DFT results

diamond cubic Si (Fd-3m), As on Si's site next to S on Si's site, charge +1 by r²SCAN (remark: such values missed their lab check; one k-point can split like atoms by about 0.3 eV; the frozen core may make Si's shifts 10 to 20% too large) → initial-state Si 2p core-level binding-energy shift relative to the perfect crystal, averaged over 3 atoms 2.9 Å from the defect center 1.16 eV, initial-state Si 2p core-level binding-energy shift relative to the perfect crystal, averaged over 3 atoms 3.3 Å from the defect center 0.46 eV, initial-state Si 2p core-level binding-energy shift relative to the perfect crystal, averaged over 2 atoms 3.9 Å from the defect center 0.42 eV, initial-state Si 2p core-level binding-energy shift relative to the perfect crystal, averaged over 5 atoms 4.1 Å from the defect center 0.28 eV, initial-state Si 2p core-level binding-energy shift relative to the perfect crystal, averaged over 3 atoms 4.7 Å from the defect center 0.24 eV
4H-SiC (P6$_{3}$mc), C–H defect pair (C$_\text{i}$–H$_\text{i}$), 4H host, defect of charge +1 at the C site having 4 Si atoms between 1.88 and 1.90 Å away by r²SCAN (remark: such values missed their lab check; the frozen core may make Si's shifts 10 to 20% too large) → initial-state Si 2p core-level binding-energy shift relative to the perfect crystal, averaged over 2 atoms 2.0 Å from the defect center 0.68 eV, Si 2p E$_{B}$(defective) − E$_{B}$(pristine) in the initial-state picture for an atom 2.2 Å from the defect centre 0.33 eV, initial-state Si 2p core-level binding-energy shift relative to the perfect crystal, averaged over 3 atoms 2.7 Å from the defect center 0.45 eV, Si 2p E$_{B}$(defective) − E$_{B}$(pristine) in the initial-state picture for an atom 3.3 Å from the defect centre 0.27 eV
alpha-quartz SiO$_{2}$ (P3$_{2}$21), Al–Mg defect pair (Al$_\text{Si}$–Mg$_\text{Si}$), q = -1 by r²SCAN (remark: such values missed their lab check) → Si 2p E$_{B}$(defective) − E$_{B}$(pristine) in the initial-state picture for an atom 4.6 Å from the defect centre -1.56 eV, O 1s E$_{B}$(defective) − E$_{B}$(pristine) in the initial-state picture for an atom 4.6 Å from the defect centre -0.93 eV